{"formula": "Si(SiH3)3-Br + HF2⁻ (Si-Br cleavage in water, cluster model of halogen-etched Si)", "case": "microsolvated by 3 extra waters, 1 mol/L etchant, associative route", "xc": "ωB97M-V/SMD//B3LYP-D4", "remark": "this method missed its lab check; the change with temperature is unreliable; rough, as its top isn't a saddle", "Gibbs free energy barrier at 80 °C (largest rise from the reactants or any preceding minimum) [kJ mol⁻¹]": 25.8, "log10 of the Eyring rate constant per bond (s⁻¹) at 80 °C and 1 M etchant": 9.0}
{"formula": "water attack on B(OH)2–OSi(OH)3 with B–O bond rupture in the aqueous phase (molecular model of borosilicate glass)", "case": "associative reaction in pure water with 2 more waters included explicitly", "xc": "ωB97M-V/SMD//B3LYP-D4", "remark": "this method missed its lab check; the change with temperature is unreliable", "Gibbs free energy barrier at 80 °C (largest rise from the reactants or any preceding minimum) [kJ mol⁻¹]": 83.3, "log10 of the Eyring rate constant per bond (s⁻¹) in pure water at 80 °C": 0.6, "Gibbs free energy barrier at 160 °C (largest rise from the reactants or any preceding minimum) [kJ mol⁻¹]": 99.3, "log10 of the Eyring rate constant per bond (s⁻¹) in pure water at 160 °C": 1.0}
{"formula": "peracetic-acid oxidation of the Si-C linkage in SiF3-CH2SiH3, a molecular model of SiC or SiCO, in aqueous solution", "case": "3 additional explicit water molecules, 1 M etchant, stepwise oxidation", "xc": "ωB97M-V/SMD//B3LYP-D4", "remark": "this method missed its lab check; the change with temperature is unreliable; probably too high, as this functional overestimates saddles with a long O-O bond", "Gibbs free energy barrier at 80 °C (largest rise from the reactants or any preceding minimum) [kJ mol⁻¹]": 139.5, "log10 of the Eyring rate constant per bond (s⁻¹) at 80 °C and 1 M etchant": -7.8}
{"formula": "the aqueous cleavage of the Hf-O bond of Hf(OH)3-OZr(OH)3 (a cluster model of doped or mixed HfO2) by H3PO4", "case": "3 further explicit waters, etchant at 1 mol/L, a path on which the metal first binds the new group", "xc": "ωB97M-V/SMD//B3LYP-D4", "remark": "this method missed its lab check; the change with temperature is unreliable; the metal has fewer neighbors than in many solids, so may react far more easily than its film; the metal may hold too few waters; ωB97M-V's barriers on metals are below measured ones; forms with a further bridge, which can be much lower, were left out", "ΔG‡(80 °C, largest rise from reactants or any earlier minimum, incl. off-path) [kJ mol⁻¹]": 59.6, "log10 of the Eyring rate constant per bond (s⁻¹) at 80 °C and 1 M etchant": 4.1, "ΔG‡(160 °C, largest rise from reactants or any earlier minimum, incl. off-path) [kJ mol⁻¹]": 60.6, "log10 of the Eyring rate constant per bond (s⁻¹) at 160 °C and 1 M etchant": 5.7}
{"formula": "aqueous cleavage of the Si-Sb bond of Si(OH)3-SbH2 (a cluster model of antimony-doped silicon) by F⁻", "case": "microsolvated by 3 extra waters, 1 mol/L etchant, associative route", "xc": "ωB97M-V/SMD//B3LYP-D4", "remark": "this method missed its lab check; the change with temperature is unreliable", "Gibbs free energy barrier at 80 °C (largest rise from the reactants or any preceding minimum) [kJ mol⁻¹]": 48.7, "log10 of the Eyring rate constant per bond (s⁻¹) at 80 °C and 1 M etchant": 5.7}
{"formula": "the aqueous cleavage of the Mo-O bond of MoO2(OH)-OMoO2OH (a cluster model of MoO3) by HF2⁻", "case": "6 further explicit waters, etchant at 1 mol/L, a path on which the metal first binds the new group", "xc": "ωB97M-V/SMD//B3LYP-D4", "remark": "this method missed its lab check; the change with temperature is unreliable; the metal has fewer neighbors than in many solids, so may react far more easily than its film; the metal may hold too few waters; ωB97M-V's barriers on metals are below measured ones; forms with a further bridge, which can be much lower, were left out", "Gibbs free energy barrier at 80 °C (largest rise from the reactants or any preceding minimum) [kJ mol⁻¹]": 29.1, "log10 of the Eyring rate constant per bond (s⁻¹) at 80 °C and 1 M etchant": 8.6}
{"formula": "aqueous-phase scission of the scandium–oxygen bond in Sc(OH)2(H2O)-OSc(OH)2(H2O) (a molecular model for Sc2O3) by H3PO4", "case": "3 additional explicit H₂O, etchant at 1 mol L⁻¹, path starting with binding of the new group at the metal center", "xc": "ωB97M-V/SMD//B3LYP-D4", "remark": "this method missed its lab check; the change with temperature is unreliable; the metal has fewer neighbors than in many solids, so may react far more easily than its film; the metal may hold too few waters; ωB97M-V's barriers on metals are below measured ones; forms with a further bridge, which can be much lower, were left out", "ΔG‡(80 °C, largest rise from reactants or any earlier minimum, incl. off-path) [kJ mol⁻¹]": 47.4, "log10 of the Eyring rate constant per bond (s⁻¹) at 80 °C and 1 M etchant": 5.9, "ΔG‡(160 °C, largest rise from reactants or any earlier minimum, incl. off-path) [kJ mol⁻¹]": 47.8, "log10 of the Eyring rate constant per bond (s⁻¹) at 160 °C and 1 M etchant": 7.2}
{"formula": "aqueous-phase scission of the germanium–oxygen bond in Ge(OH)3-OGe(OH)3 (a molecular model for GeO2) by H3PO4", "case": "microsolvated by 6 extra waters, 1 mol/L etchant, associative route", "xc": "ωB97M-V/SMD//B3LYP-D4", "remark": "this method missed its lab check; the change with temperature is unreliable; B3LYP-D4 and ωB97M-V disagree, so the saddle may be misplaced", "Gibbs free energy barrier at 80 °C (largest rise from the reactants or any preceding minimum) [kJ mol⁻¹]": 54.9, "log10 of the Eyring rate constant per bond (s⁻¹) at 80 °C and 1 M etchant": 4.7, "Gibbs free energy barrier at 160 °C (largest rise from the reactants or any preceding minimum) [kJ mol⁻¹]": 75.9, "log10 of the Eyring rate constant per bond (s⁻¹) at 160 °C and 1 M etchant": 3.8}
{"formula": "breaking of the Ti-O bond by HCl(aq) in titanium silicate modeled as the cluster Ti(OSiH3)2(OH)-OSiH3", "case": "3 additional explicit water molecules, 1 M preassociated etchant, incoming ligand binds to the metal first", "xc": "ωB97M-V/SMD//B3LYP-D4", "remark": "this method missed its lab check; the change with temperature is unreliable; the metal has fewer neighbors than in many solids, so may react far more easily than its film; the metal may hold too few waters; ωB97M-V's barriers on metals are below measured ones; forms with a further bridge, which can be much lower, were left out", "ΔG‡(80 °C, largest rise from reactants or any earlier minimum, incl. off-path) [kJ mol⁻¹]": 57.7, "log10 of the per-bond transition state theory rate in s⁻¹ at 80 °C with 1 M preformed etchant complex": 4.3}
{"formula": "wet-etch step in which aqueous OH⁻ breaks the Si-Ge bond of the SiGe cluster model Si(OH)F2-GeH3", "case": "microsolvated by 3 extra waters, 1 mol/L etchant, associative route", "xc": "ωB97M-V/SMD//B3LYP-D4", "remark": "this method missed its lab check; the change with temperature is unreliable; ωB97M-V's barriers for Ge and SiGe are far above those from measured etch rates", "Gibbs free energy barrier at 80 °C (largest rise from the reactants or any preceding minimum) [kJ mol⁻¹]": 51.1, "log10 of the Eyring rate constant per bond (s⁻¹) at 80 °C and 1 M etchant": 5.3}
{"formula": "Ti-O bond-breaking reaction in aqueous etching of Ti silicate by the F⁻ ion (cluster model TiF3-OSi(OH)3)", "case": "3 additional explicit H₂O, etchant at 1 mol L⁻¹, path starting with binding of the new group at the metal center", "xc": "ωB97M-V/SMD//B3LYP-D4", "remark": "this method missed its lab check; the change with temperature is unreliable; the metal has fewer neighbors than in many solids, so may react far more easily than its film; the metal may hold too few waters; ωB97M-V's barriers on metals are below measured ones; forms with a further bridge, which can be much lower, were left out", "Gibbs free energy barrier at 80 °C (largest rise from the reactants or any preceding minimum) [kJ mol⁻¹]": 38.5, "log10 of the Eyring rate constant per bond (s⁻¹) at 80 °C and 1 M etchant": 7.2}
{"formula": "reaction in which peracetic acid oxidizes the Si–Ge bond of the SiGe model cluster Si(GeH3)(OH)F–GeH3 in water", "case": "3 additional explicit water molecules, 1 M etchant, stepwise oxidation", "xc": "ωB97M-V/SMD//B3LYP-D4", "remark": "this method missed its lab check; the change with temperature is unreliable; ωB97M-V's barriers for Ge and SiGe are far above those from measured etch rates", "Gibbs free energy barrier at 80 °C (largest rise from the reactants or any preceding minimum) [kJ mol⁻¹]": 77.0, "log10 of the Eyring rate constant per bond (s⁻¹) at 80 °C and 1 M etchant": 1.5}